Simulation summary

Ca2Ir2Al (space group Immm) by WC → DOS within ~0.2 eV of E_F 0.450 states/eV per atom
SrPb₃ (space group Pm-3m, no. 221) by GGA-PBEsol (remark: doubtful) → DOS within ~0.2 eV of E_F 0.453 states/eV per atom, avg. Fermi velocity v_F 4.619 10⁵ m/s
zirconium diselenide (space group R3m, no. 160), in the unit cell of MoSe₂ by LDA → DOS within ~0.2 eV of E_F 0.531 states/eV per atom, avg. Fermi velocity v_F 2.922 10⁵ m/s
MgSn₂Bi₂ (space group Cmc2₁, no. 36) by GGA-PBEsol → DOS within ~0.2 eV of E_F 0.420 states/eV per atom
Ag₂CaGe (space group Fm-3m, no. 225) by r²SCAN → DOS within ~0.2 eV of E_F 0.190 states/eV per atom, avg. Fermi velocity v_F 8.814 10⁵ m/s, elastic stiffness coefficient c11 64.52 GPa, elastic stiffness coefficient c12 66.38 GPa, elastic stiffness coefficient c44 18.98 GPa
Pd₄SiGe₃ (space group Pmm2, no. 25) by LDA → DOS within ~0.2 eV of E_F 0.737 states/eV per atom
Ni₂CoAl₅ (space group Imm2, no. 44) by r²SCAN → DOS within ~0.2 eV of E_F 0.326 states/eV per atom
RhPtCuAl₃ (space group Pmm2, no. 25) by r²SCAN → DOS within ~0.2 eV of E_F 0.478 states/eV per atom
La₄Ir₃Zn (space group Pmm2, no. 25), uniaxial [100] strain of +4.5%, laterally clamped by GGA-PBEsol → DOS within ~0.2 eV of E_F 0.674 states/eV per atom, elastic strain energy 15.65 meV per atom, uniaxial normal stress (compression negative) 4.598 GPa
Ti₂TaSn (space group P4₂/mmc, no. 131), +2% equibiaxial strain in (001), other strain components zero by HSE → DOS within ~0.2 eV of E_F 1.291 states/eV per atom, elastic strain energy 13.08 meV per atom, half-trace of the in-plane stress tensor (compression negative) 5.476 GPa
PtTe2 (space group P-3m1), -2% biaxial strain in the (0001) plane by HSE12s → DOS within ~0.2 eV of E_F 0.287 states/eV per atom, avg. Fermi velocity v_F 5.079 10⁵ m/s
Sc₂S (space group P6₃mc, no. 186), under 3 GPa pressure by GGA-PBEsol → DOS within ~0.2 eV of E_F 0.824 states/eV per atom
Cr₄RhPt (space group F-43m, no. 216) by LDA → DOS within ~0.2 eV of E_F 0.943 states/eV per atom
CrNi₃Al₂ (space group Cmmm, no. 65) by GGA-PBEsol → DOS within ~0.2 eV of E_F 0.566 states/eV per atom, spin polarization around the Fermi energy -0.62 %, max. atomic spin moment m_s 2.493 μ_B, magnetocrystalline anisotropy per atom (positive favours an easy axis over an easy plane) 0.003 meV per atom, magnetocrystalline anisotropy energy density (positive for an easy axis) 0.040 MJ/m³, M_orb for the most magnetic atomic species -0.001 μ_B
Y₂NBi (space group P4/nmm, no. 129), strained +2.25% in shear between [100] and [001] by rMS-RPBEl → DOS within ~0.2 eV of E_F 0.085 states/eV per atom
Zr2Fe2Cu (space group C2/c) by r²SCAN → DOS within ~0.2 eV of E_F 0.953 states/eV per atom